DFT results

We ran DFT-PBEsol on the (100) surface plane of orthorhombic CsO₃Cl [Pmn2₁, no. 31] (16.4 Å thin film) (remark: doubtful: it includes the strain energy of another functional's geometry) and found that its surface energy per unit area is 0.14 J/m2.